Computed values

Task: estimate the optB88-vdW//rev-vdW-DF2 result for the reaction MoCp(CO)2* → MoCp(CO)* + CO* on Mo(111) (remark: the same calculation in rev-vdW-DF2 missed its lab check; the saddle has no imaginary mode on a rigid slab).
Answer: activation barrier from the adsorbed reactant 0.27 eV

Task: estimate the optB88-vdW//rev-vdW-DF2 result for the reaction CH3CH* → CH2CH* + H* on Si-terminated TaSi2(10-12) (remark: the same calculation in rev-vdW-DF2 missed its lab check).
Answer: activation barrier from the adsorbed reactant 0.72 eV